optB88-vdW//r²SCAN+rVV10 run on amorphous SiO2 surface with an OH density of 4.1 nm⁻², reaction O-H* + Ru(tmm)(CO)3 → O-Ru(CO)3(tmm·H)* (Ru(tmm)(CO)3 = tricarbonyl(trimethylenemethane)ruthenium) at a full inhibitor layer of 2,2,6,6-tetramethyl-3,5-heptanedione (enol) (bound by Hthd + OH* → C11H19O2* + H2O; 1.4 per nm²), less one molecule per cell,, surface cell area 1.45 nm² (remark: not checked against measurements; one patch of a glass that a learned potential made; the slab has a lower form) finished: energy of the transition state with respect to the separated reactants = 0.01 eV, activation barrier from the adsorbed state = 1.05 eV, ΔE_TS, inhibited minus uninhibited surface, each at its best site = 0.11 eV, ΔE_rxn (separated reactants → adsorbed products) = -1.16 eV
r²SCAN+rVV10 run on amorphous TiO2 surface with an OH density of 4.1 nm⁻², reaction O-[C6H11]* + MoO2Cl2 → O-MoOCl2(O[C6H11])* at a full inhibitor layer of 3-hexyne (bound by hexyne + H* → C6H11*; 2.7 per nm²), less one molecule per cell,, surface cell area 1.46 nm² (remark: not checked against measurements; one patch of a glass that a learned potential made) finished: energy of the transition state with respect to the separated reactants = 0.55 eV, activation barrier from the adsorbed state = 1.58 eV, ΔE_rxn (separated reactants → adsorbed products) = -1.14 eV
ωB97M-V//r²SCAN+rVV10 run on amorphous HfO2 surface with an OH density of 6.7 nm⁻², reaction [I]* + Hf(NMe2)4 → NMe2* + [I]Hf(NMe2)3 (Hf(NMe2)4 = tetrakis(dimethylamido)hafnium) at a full inhibitor layer of iodoethane (bound by EtI → C2H5* + I*; 1.7 per nm²), less one molecule per cell,, surface cell area 1.19 nm² (remark: not checked against measurements; from a constrained structure, not a true saddle; one patch of a glass that a learned potential made; the constraint may raise the top) finished: energy of the transition state with respect to the separated reactants = -0.41 eV, activation barrier from the adsorbed state = 1.33 eV
r²SCAN+rVV10 run on Ru(0001) (clean surface), reaction SiH2(NEt2)2 → SiH2(NEt2)2* (between the inhibitors; SiH2(NEt2)2 = bis(diethylamino)silane) at a full inhibitor layer of (dimethylamino)trimethylsilane (bound by SiMe3(NMe2) → SiC5H14N* + ½ H2; 1.9 per nm²), surface cell area 1.57 nm² (remark: not checked against measurements; the inhibitors move aside, over an unknown barrier; the top may be a constrained point on the way into the layer) finished: energy of the transition state with respect to the separated reactants = 0.07 eV, activation barrier from the adsorbed state = 0.61 eV